Formula	Space group	System	Method	Result
RhGaSb	F-43m	(110) surface, 4.3 Å film	EV93	WF 3.87 eV
SrRu2O6	P-31m	(10-11) surface, 13.5 Å film	r2SCAN	mean nearest-neighbour distance 1.936 Å; slab thickness between the outermost nuclei 12.66 Å; shortest interatomic contact 1.725 Å